{"compound": "gas-phase dissociative ionization e⁻ + BH2(OMe) → BH2⁺ + OCH3 + 2 e⁻", "method": "r²SCAN-D4//ωB97X-D3(BJ)", "remark": "not checked against measurements", "thermochemical threshold energy at 0 K [eV]": 14.22}
{"compound": "electron-impact dissociative attachment of SiCl(NH2)2 gas forming Si(NH2)2 and Cl⁻", "method": "PBE0-D3(BJ)//ωB97X-D3(BJ)", "remark": "not checked against measurements", "thermochemical threshold energy at 0 K [eV]": -0.61}
{"compound": "the gas-phase dissociative electron attachment e⁻ + TeO2Br2 → TeOBr2 + O⁻", "method": "CCSD(T)//ωB97X-D3(BJ)", "remark": "not checked against measurements", "thermochemical threshold energy at 0 K [eV]": 0.79}
{"compound": "electron-impact dissociative attachment of RhF5 gas forming RhF4 and F⁻", "method": "ωB97M-V//ωB97X-D3(BJ)", "remark": "not checked against measurements", "thermochemical threshold energy at 0 K [eV]": -1.95}
{"compound": "ion-pair production in the gas phase (e + CrOBr3 → CrOBr2⁺ + Br⁻ + e)", "method": "r²SCAN-D4//ωB97X-D3(BJ)", "remark": "not checked against measurements", "thermochemical threshold energy at 0 K [eV]": 8.51}
{"compound": "gas-phase dissociative electron attachment e⁻ + HfEt(NMe2) → HfEt + NMe2⁻", "method": "PBE0-D3(BJ)//ωB97X-D3(BJ)", "remark": "not checked against measurements; the spin-orbit correction may lower a closed shell slightly too much", "thermochemical threshold energy at 0 K [eV]": 3.50}
{"compound": "gas-phase dissociative ionization e⁻ + RuCp(SiH3)(CO)2 → RuCp(CO)2⁺ + SiH3 + 2 e⁻", "method": "ωB97M-V//ωB97X-D3(BJ)", "remark": "not checked against measurements", "thermochemical threshold energy at 0 K [eV]": 9.93}
{"compound": "the gas-phase dissociative electron attachment e⁻ + RuCpMe(CO) → RuCpMe⁻ + CO", "method": "B2GP-PLYP-D3(BJ)//ωB97X-D3(BJ)", "remark": "not checked against measurements; a ground state's spin is unsure; spin-contaminated", "thermochemical threshold energy at 0 K [eV]": 1.81}